First-principles data

According to r2SCAN meta-GGA, an O atom (bonded to 1 In and 3 Ga; 3.26 Å from the defect) at an O vacancy holding two H (charge +2; as one H on metal and a hydroxyl; the missing O was bonded to 2 Ga and 1 Zn; nearest metals Ga at 1.7 Å, Zn at 2.1 Å, Ga at 2.9 Å, Ga at 3.1 Å and Zn at 3.3 Å) in a-InGaZnO (In:Ga:Zn = 1:2:1) (remark: such values missed their lab check; a learned potential made the glass; includes a lasting rearrangement of the glass) has a quadrupole coupling C_Q of ¹⁷O of 3.55 MHz and a field-gradient asymmetry η of 0.38.
At the HSE06 on r2SCAN geometries level, an O atom (bonded to 3 Ga; 2.89 Å from the defect) at an O vacancy holding one H (charge -1; as H on metal; the missing O was bonded to 2 Ga and 1 Zn; nearest metals Ga at 1.6 Å, Ga at 1.6 Å, Zn at 2.3 Å, Ga at 2.9 Å and Ga at 3.1 Å) in amorphous Ga-Zn oxide (Ga:Zn = 5:1) (remark: such values missed their lab check; a learned potential made the glass; metals trap two of the electrons) shows a quadrupole coupling C_Q of ¹⁷O of 6.45 MHz.
At the LAK on r2SCAN geometries level, an O atom (bonded to 2 Ga and 1 Zn; 2.79 Å from the defect) at interstitial H (charge -1; as H on metal; nearest metals Ga at 1.7 Å, Ga at 1.8 Å, Zn at 2.7 Å, Zn at 3.0 Å and Ga at 3.1 Å) in amorphous Ga-Zn mixed oxide with a molar Ga-to-Zn ratio of 2:1 (remark: such values missed their lab check; a learned potential made the glass; usually not the lowest form at this charge) shows a quadrupole coupling C_Q of ¹⁷O of 5.49 MHz.
According to r2SCAN meta-GGA, an O atom (bonded to 4 Zn at 1.90 to 2.07 Å) in a-InGaZnO (In:Ga:Zn = 5:1:6) (defect-free, melt-quenched sample 6) (remark: such values missed their lab check; a learned potential made the glass) has a quadrupole coupling C_Q of ¹⁷O of -2.14 MHz and a field-gradient asymmetry η of 0.48.
At the LAK on r2SCAN geometries level, an O atom (bonded to 1 In and 2 Ga; 2.71 Å from the defect) at an O vacancy holding one H (charge +1; as H on metal; the missing O was bonded to 1 In and 2 Ga; nearest metals In at 1.6 Å, Ga at 1.9 Å, Ga at 3.2 Å, In at 3.2 Å and Ga at 3.3 Å) in amorphous In-Ga mixed oxide with a molar In-to-Ga ratio of 2:1 (remark: such values missed their lab check; a learned potential made the glass; includes a lasting rearrangement of the glass) shows a quadrupole coupling C_Q of ¹⁷O of 4.90 MHz.
According to HSE06 on r2SCAN geometries, an O atom (bonded to 3 Ga; 2.84 Å from the defect) (the higher in coupling of 2 such) at an O vacancy with two H 3.9 and 4.1 Å away (charge 0; as two H on metals; the missing O was bonded to 3 Ga; the metals nearest to the vacant site are Ga at 2.1 Å, Ga at 2.1 Å, Ga at 2.8 Å, Ga at 2.9 Å and Ga at 2.9 Å) in amorphous In-Ga mixed oxide with a molar In-to-Ga ratio of 1:5 (remark: such values missed their lab check; a learned potential made the glass; includes a lasting rearrangement of the glass) has a quadrupole coupling C_Q of ¹⁷O of 5.06 MHz.
At the HSE06 on r2SCAN geometries level, an O atom (bonded to 3 In; 3.79 Å from the defect) at interstitial H (charge +1; as a hydroxyl; nearest metals In at 2.6 Å, In at 2.7 Å, In at 2.7 Å, In at 2.8 Å and In at 2.8 Å) in amorphous In-Zn mixed oxide with a molar In-to-Zn ratio of 5:1 (remark: such values missed their lab check; a learned potential made the glass) shows a quadrupole coupling C_Q of ¹⁷O of 6.13 MHz.
At the LAK on r2SCAN geometries level, an O atom (bonded to 2 In, 1 Ga and 1 Zn; 3.85 Å from the defect) at interstitial H (charge +1; as a hydroxyl; nearest metals Zn at 2.3 Å, In at 2.6 Å, In at 2.6 Å, In at 2.6 Å and In at 3.0 Å) in a-InGaZnO (In:Ga:Zn = 3:1:1) (remark: such values missed their lab check; a learned potential made the glass; the structure isn't a minimum in HSE06; includes a lasting rearrangement of the glass) shows a quadrupole coupling C_Q of ¹⁷O of 3.73 MHz.
At the HSE06 on r2SCAN geometries level, an O atom (bonded to 3 In and 1 Zn at 2.05 to 2.17 Å) in amorphous In-Zn oxide (In:Zn = 2:1) (defect-free, quenched sample 3) (remark: such values missed their lab check; a learned potential made the glass) shows a quadrupole coupling C_Q of ¹⁷O of 1.90 MHz.
According to HSE06 on r2SCAN geometries, an O atom (bonded to 1 Ga and 3 Zn; 2.91 Å from the defect) at an O vacancy (charge 0; the missing O was bonded to 1 Ga and 3 Zn; nearest metals Zn at 1.6 Å, Ga at 1.6 Å, Zn at 1.8 Å, Ga at 3.0 Å and Zn at 3.0 Å) in amorphous Ga-Zn oxide (Ga:Zn = 1:1) (remark: such values missed their lab check; a learned potential made the glass) has a quadrupole coupling C_Q of ¹⁷O of 2.48 MHz.
At the r2SCAN meta-GGA level, an O atom (bonded to 1 Ga and 2 Zn; to 1 Ga and 3 Zn without the defect; 3.72 Å from the defect) at an O vacancy (charge 0; the missing O was bonded to 4 Zn; nearest metals Zn at 1.6 Å, Zn at 1.9 Å, Zn at 1.9 Å, Zn at 3.0 Å and In at 3.6 Å) in a-InGaZnO (In:Ga:Zn = 1:1:4) (remark: such values missed their lab check; a learned potential made the glass) shows a quadrupole coupling C_Q of ¹⁷O of 3.61 MHz and a field-gradient asymmetry η of 0.57.
At the HSE06 on r2SCAN geometries level, an O atom (bonded to 3 In at 2.04 to 2.15 Å) (the higher in coupling of 2 such) in amorphous In-Ga mixed oxide with a molar In-to-Ga ratio of 3:1 (defect-free, melt-quenched sample 6) (remark: such values missed their lab check; a learned potential made the glass) shows a quadrupole coupling C_Q of ¹⁷O of 6.12 MHz.
According to LAK on r2SCAN geometries, an O atom (neighbours Zn at 1.94 Å (which has 4 O), Zn at 1.99 Å (4 O), Zn at 2.06 Å (4 O), Zn at 2.07 Å (4 O); 3.94 Å from the defect) at an O vacancy (charge 0; the missing O was bonded to 4 Zn; nearest metals Zn at 1.2 Å, Zn at 1.5 Å, Zn at 2.6 Å, Zn at 3.0 Å and Zn at 3.0 Å) in amorphous In-Zn mixed oxide with a molar In-to-Zn ratio of 1:3 (remark: such values missed their lab check; a learned potential made the glass; it may ionize in a larger cell; includes a lasting rearrangement of the glass) has a quadrupole coupling C_Q of ¹⁷O of 2.72 MHz and a field-gradient asymmetry η of 0.72.
At the HSE06 on r2SCAN geometries level, an O atom (bonded to 2 Ga and 1 Zn; 3.21 Å from the defect) at interstitial H (charge -1; as H on metal; nearest metals Ga at 1.7 Å, Zn at 1.8 Å, Zn at 2.3 Å, Ga at 2.4 Å and Ga at 3.5 Å) in amorphous In-Ga-Zn oxide (In:Ga:Zn = 1:1:2) (remark: such values missed their lab check; a learned potential made the glass; usually not the lowest form at this charge) shows a quadrupole coupling C_Q of ¹⁷O of 5.65 MHz.
At the r2SCAN meta-GGA level, an O atom (bonded to 2 Ga and 1 Zn; 2.92 Å from the defect) at an O vacancy (charge +2; the missing O was bonded to 1 In, 1 Ga and 2 Zn; nearest metals Zn at 2.2 Å, Zn at 2.4 Å, Ga at 2.5 Å, In at 2.6 Å and Ga at 3.5 Å) in non-crystalline InGaZnO$_{4}$ (remark: such values missed their lab check; a learned potential made the glass) shows a quadrupole coupling C_Q of ¹⁷O of 5.73 MHz and a field-gradient asymmetry η of 0.55.
At the r2SCAN meta-GGA level, an O atom (bonded to 1 In and 2 Ga; 3.87 Å from the defect) at interstitial H (charge +1; as a hydroxyl; nearest metals Ga at 2.5 Å, Ga at 2.6 Å, Ga at 2.8 Å, Ga at 2.9 Å and In at 3.1 Å) in amorphous In-Ga mixed oxide with a molar In-to-Ga ratio of 1:2 (remark: such values missed their lab check; a learned potential made the glass; includes a lasting rearrangement of the glass) shows a quadrupole coupling C_Q of ¹⁷O of 3.89 MHz and a field-gradient asymmetry η of 0.77.
At the HSE06 on r2SCAN geometries level, an O atom (bonded to 1 In, 1 Ga and 2 Zn; 2.68 Å from the defect) at an O vacancy holding one H (charge +1; as H on metal; the missing O was bonded to 1 In, 1 Ga and 2 Zn; nearest metals In at 2.0 Å, Zn at 2.1 Å, Zn at 2.3 Å, Ga at 2.5 Å and In at 3.6 Å) in amorphous In-Ga-Zn oxide (In:Ga:Zn = 3:2:1) (remark: such values missed their lab check; a learned potential made the glass; includes a lasting rearrangement of the glass) shows a quadrupole coupling C_Q of ¹⁷O of -4.11 MHz.
According to r2SCAN meta-GGA, an O atom (bonded to 3 Ga at 1.82 to 2.00 Å) (the highest in coupling of 3 such) in non-crystalline Ga$_{2}$O$_{3}$ (defect-free, melt-quenched sample 8) (remark: such values missed their lab check; a learned potential made the glass) has a quadrupole coupling C_Q of ¹⁷O of 5.35 MHz and a field-gradient asymmetry η of 0.66.
At the r2SCAN meta-GGA level, an O atom (bonded to 1 In, 1 Ga and 2 Zn; 3.36 Å from the defect) at interstitial H (charge +1; as a hydroxyl; nearest metals In at 2.7 Å, Zn at 2.9 Å, In at 3.0 Å, Zn at 3.0 Å and In at 3.0 Å) in a-InGaZnO (In:Ga:Zn = 2:2:1) (remark: such values missed their lab check; a learned potential made the glass; includes a lasting rearrangement of the glass) shows a quadrupole coupling C_Q of ¹⁷O of 3.25 MHz and a field-gradient asymmetry η of 0.39.
At the LAK on r2SCAN geometries level, an O atom (bonded to 1 Ga and 2 Zn; 2.86 Å from the defect) at interstitial H (charge -1; as H on metal; nearest metals Zn at 1.7 Å, Zn at 1.7 Å, Ga at 2.9 Å, Zn at 3.2 Å and Zn at 3.2 Å) in amorphous Ga-Zn mixed oxide with a molar Ga-to-Zn ratio of 1:5 (remark: such values missed their lab check; a learned potential made the glass; usually not the lowest form at this charge) shows a quadrupole coupling C_Q of ¹⁷O of 4.33 MHz.
At the HSE06 on r2SCAN geometries level, an O atom (bonded to 1 In, 1 Ga and 2 Zn at 1.93 to 2.22 Å) in a-InGaZnO (In:Ga:Zn = 1:3:2) (defect-free, melt-quenched sample 6) (remark: such values missed their lab check; a learned potential made the glass) shows a quadrupole coupling C_Q of ¹⁷O of -2.90 MHz.
According to HSE06 on r2SCAN geometries, an O atom (bonded to 1 In and 3 Zn; 2.72 Å from the defect) at an O vacancy holding two H (charge +2; as one H on metal and a hydroxyl; the missing O was bonded to 4 In; nearest metals In at 2.2 Å, In at 2.2 Å, In at 2.5 Å, Zn at 3.0 Å and In at 3.1 Å) in a-InGaZnO (In:Ga:Zn = 2:1:3) (remark: such values missed their lab check; a learned potential made the glass; includes a lasting rearrangement of the glass) has a quadrupole coupling C_Q of ¹⁷O of -1.98 MHz.
According to r2SCAN meta-GGA, an O atom (bonded to 2 Ga and 1 Zn; 3.39 Å from the defect) at interstitial H (charge +1; as a hydroxyl; nearest metals Ga at 2.5 Å, Ga at 2.5 Å, Ga at 2.8 Å, Ga at 2.8 Å and In at 3.0 Å) in a-InGaZnO (In:Ga:Zn = 1:4:1) (remark: such values missed their lab check; a learned potential made the glass) has a quadrupole coupling C_Q of ¹⁷O of 4.12 MHz and a field-gradient asymmetry η of 0.38.
At the HSE06 on r2SCAN geometries level, an O atom (bonded to 2 In and 1 Ga; 3.12 Å from the defect) at an O vacancy holding two H (charge +2; as one H on metal and a hydroxyl; the missing O was bonded to 3 In and 1 Ga; nearest metals Ga at 1.8 Å, In at 2.2 Å, In at 2.5 Å, In at 2.8 Å and In at 3.6 Å) in a-InGaZnO (In:Ga:Zn = 10:1:1) (remark: such values missed their lab check; a learned potential made the glass; includes a lasting rearrangement of the glass) shows a quadrupole coupling C_Q of ¹⁷O of 5.12 MHz.
According to LAK on r2SCAN geometries, an O atom (bonded to 3 In and 1 Zn; 2.47 Å from the defect) at an O vacancy (charge +2; the missing O was bonded to 4 In; nearest metals In at 2.3 Å, In at 2.5 Å, In at 2.7 Å, In at 2.8 Å and Zn at 3.1 Å) in amorphous In-Zn oxide (In:Zn = 1:1) (remark: such values missed their lab check; a learned potential made the glass; includes a lasting rearrangement of the glass) has a quadrupole coupling C_Q of ¹⁷O of 2.45 MHz.
According to r2SCAN meta-GGA, an O atom (bonded to 3 In and 1 Zn; 2.62 Å from the defect) at an O vacancy holding one H (charge -1; as H on metal; the missing O was bonded to 2 In and 1 Ga; nearest metals In at 1.8 Å, In at 1.8 Å, Ga at 2.1 Å, In at 3.1 Å and Ga at 3.2 Å) in amorphous In-Ga-Zn oxide (In:Ga:Zn = 4:2:3) (remark: such values missed their lab check; a learned potential made the glass; it may ionize in a larger cell; metals trap two of the electrons, and in HSE06 such forms are almost never as stable as charge +1) has a quadrupole coupling C_Q of ¹⁷O of -1.63 MHz and a field-gradient asymmetry η of 0.77.
At the LAK on r2SCAN geometries level, an O atom (bonded to 3 Ga; 3.99 Å from the defect) at interstitial H (charge -1; as a hydroxyl; nearest metals Zn at 2.4 Å, Ga at 2.4 Å, Zn at 2.5 Å, Zn at 2.6 Å and Ga at 2.6 Å) in a-InGaZnO (In:Ga:Zn = 1:3:6) (remark: such values missed their lab check; a learned potential made the glass; metals trap two of the electrons, and in HSE06 such forms are almost never as stable as charge +1; includes a lasting rearrangement of the glass) shows a quadrupole coupling C_Q of ¹⁷O of 5.82 MHz.
According to LAK on r2SCAN geometries, an O atom (bonded to 3 In and 1 Zn; 3.41 Å from the defect) at an O vacancy (charge +2; the missing O was bonded to 1 In and 3 Zn; nearest metals Zn at 2.4 Å, Zn at 2.5 Å, Zn at 2.7 Å, Zn at 3.1 Å and In at 3.1 Å) in amorphous In-Zn mixed oxide with a molar In-to-Zn ratio of 1:5 (remark: such values missed their lab check; a learned potential made the glass; includes a lasting rearrangement of the glass) has a quadrupole coupling C_Q of ¹⁷O of -2.69 MHz.
At the HSE06 on r2SCAN geometries level, an O atom (bonded to 2 In and 2 Zn at 1.97 to 2.20 Å) in a-InGaZnO (In:Ga:Zn = 5:1:3) (defect-free, melt-quenched sample 6) (remark: such values missed their lab check; a learned potential made the glass) shows a quadrupole coupling C_Q of ¹⁷O of 2.35 MHz.
At the HSE06 on r2SCAN geometries level, an O atom (bonded to 1 In and 3 Zn at 1.97 to 2.37 Å) in amorphous In-Zn mixed oxide with a molar In-to-Zn ratio of 1:2 (defect-free, melt-quenched sample 3) (remark: such values missed their lab check; a learned potential made the glass) shows a quadrupole coupling C_Q of ¹⁷O of 2.59 MHz.
According to HSE06 on r2SCAN geometries, an O atom (bonded to 1 In and 3 Ga; to 1 In and 2 Ga without the defect; 3.71 Å from the defect) at an O vacancy holding one H (charge -1; as H on metal; the missing O was bonded to 3 In and 1 Ga; nearest metals Ga at 1.9 Å, In at 2.4 Å, In at 2.6 Å, In at 2.7 Å and In at 3.1 Å) in amorphous In-Ga oxide (In:Ga = 1:1) (remark: such values missed their lab check; a learned potential made the glass; it may ionize in a larger cell; metals trap two of the electrons, and in HSE06 such forms are almost never as stable as charge +1; includes a lasting rearrangement of the glass) has a quadrupole coupling C_Q of ¹⁷O of 5.35 MHz.
At the HSE06 on r2SCAN geometries level, an O atom (bonded to 3 In and 1 Ga; 2.81 Å from the defect) at an O vacancy holding one H (charge -1; as H on metal; the missing O was bonded to 3 In; nearest metals In at 2.0 Å, In at 2.1 Å, In at 2.3 Å, In at 3.1 Å and In at 3.3 Å) in amorphous In-Ga-Zn oxide (In:Ga:Zn = 4:1:1) (remark: such values missed their lab check; a learned potential made the glass; metals trap two of the electrons, and in HSE06 such forms are almost never as stable as charge +1; includes a lasting rearrangement of the glass; the sign means little, as η is near 1) shows a quadrupole coupling C_Q of ¹⁷O of 2.34 MHz.